Simulation summary

With vdW-DF3-opt2, we obtain for substitutional Cu on the Au site (CuAu) (next to 4 Ag and 8 Au) in Ag4Au5 (I4/mmm) (1 of 15 replaced) (remark: doubtful: it includes the strain energy of another functional's geometry) a substitution energy of 0.2 eV.
Calculations on Hf substituting for Sc (next to 5 Sb and 1 Te) in Sc4Sb3Te (Cmmm) (1 in 16) with GAM (remark: doubtful: it includes the strain energy of another functional's geometry) yield a substitution energy of 1.4 eV.
With GGA-PBEsol, we obtain for substitutional Ir on the Pt site (IrPt) in Al3PtTaTi (Amm2) (1 of 6 replaced) a substitution energy of 0.6 eV.
Calculations on Pb substituting for Si (site 1 of 2) in SnSiGe2 (P-4m2) (1 in 8) with HSE (remark: doubtful: it includes the strain energy of another functional's geometry) yield a substitution energy of 0.5 eV.